Computed values

Co<sub>2</sub>IrTi<sub>3</sub> (#123); MVS; density of states within about 0.2 eV of the Fermi level 0.724 states/eV per atom; spin polarisation near the Fermi level 67.43 %; largest spin moment on one atom 1.440 μB
HfO<sub>6</sub>VW (#149); HISS (remark: not the ground state); volume 11 Å³ per atom
GaRuSr<sub>2</sub> (#160), +1.5% (0001) biaxial strain; WC; density of states within about 0.2 eV of the Fermi level 0.841 states/eV per atom; mean Fermi velocity 3.508 10⁵ m/s
ordered Mg<sub>0.25</sub>Cd<sub>0.75</sub>O (#215); hybrid DFT (HSE06); theoretical band gap 1.8 eV